PBE+D3(BJ) gives a freestanding sheet of NbSSe (2L, θ = 180°, Se-over-hollow registry) a length of lattice vector a of 3.364 Å, an average distance from each atom to its closest neighbor of 2.507 Å, a distance between the outermost atomic planes of 9.217 Å and a vertical separation of the two layer centers of 5.970 Å. MS2 gives Ta2Ti2Si3Ge in Pmm2 (2 + 2 superlattice) a density of states within about 0.4 eV of the Fermi energy of 0.463 states/eV per atom. PET-OMat-S (machine-learned potential) gives AgCuIn2Se2S2 in C2 (1 + 1 superlattice) a formation energy of -0.44 eV atom⁻¹. vdW-DF-C09 gives a freestanding sheet of CrPCl (bilayer, parallel stacking, P over Cl) a largest local spin magnetic moment μ_spin of 2.443 μB. revTPSS gives a freestanding sheet of HfSe2 (parallel-stacked bilayer with Se directly above non-interfacial Se) a valence band maximum below the vacuum level of 5.55 eV. DFT-r2SCAN predicts that a freestanding sheet of TaS2 (parallel-stacked bilayer with S directly above non-interfacial S) has a calculated bandgap of 0.00 eV. DFT-PBE gives PdNiSi2 in Pmn2_1 a volume of 13.7 Å^3/atom. PBE+D3(BJ) gives a freestanding sheet of Bi2SSe2 a length of lattice vector a of 4.072 Å, an average distance from each atom to its closest neighbor of 2.873 Å and a distance between the outermost atomic planes of 6.860 Å.